Simulation summary

[PET-OMAD-S (machine-learned potential)] AlSb (F-43m), +2.25% shear strain between [110] and [001]: energy relative to the unstrained cell = 1.748 meV/atom, shear stress = 0.860 GPa
[r2SCAN+SOC] VW2NbC4 (Cmmm): density of states within about 0.2 eV of the Fermi level = 0.471 states/eV per atom
[SCAN0] MoO12W3 (Pm), biaxially strained by -0.8% in the (001) plane: calculated band gap = 3.70 eV
[SevenNet-l3i5 (machine-learned potential)] Li2SiTe3 (Cc): energy of formation = -0.55 eV/atom
[vdW-DF] Cl2FPb (I4/mmm) (remark: doubtful: the cell and its end members may not have kept one structure): energy of mixing from PbF3 and PbCl3 in the Fm-3m structure = -24.33 meV/atom
[PBEsol] Li5InO4 (P2/m): energy of formation = -1.86 eV/atom
[PBEsol] La2Cu (I4/mcm): volume = 26.5 Å³/atom
[WC] VTiCN (R3m), at 7.5 GPa: density of states within about 0.2 eV of the Fermi level = 0.408 states/eV per atom, mean Fermi velocity = 4.392 10⁵ m/s
[r2SCAN] Ge2PdPt7 (Cm): lattice constant a = 7.928 Å, lattice constant b = 7.798 Å, lattice constant c = 5.564 Å, density = 16.72 g/cm³, mean distance to the nearest neighbour = 2.501 Å, β of the conventional cell = 111.0 °
[rVV10] Pt3S2Se3Te (Cm), uniaxially strained by -2% along [010] (remark: without LO-TO splitting): top optical phonon = 293 cm-1
[TM] Be2P2Sr (I4/mmm): energy of formation = -0.73 eV/atom
[LDA] AgNaSe (P63/mmc): lowest optical phonon at the zone centre (negative if imaginary) = -69.14 cm⁻¹
[PET-OMat-S (machine-learned potential)] Pb5S6Sn (P-31m): lowest optical phonon at the zone centre (negative if imaginary) = -86.26 cm⁻¹
[MS0] GeLi2PbS4 (I-42m): volume = 20.8 Å³/atom
[PBEsol] CaSnO3 (R-3), -1% biaxial strain in the (0001) plane: energy relative to the unstrained cell = 2.467 meV/atom, mean in-plane stress, positive in tension = -2.987 GPa
[r2SCAN] B3CHf2 (Imm2): calculated band gap = 0.00 eV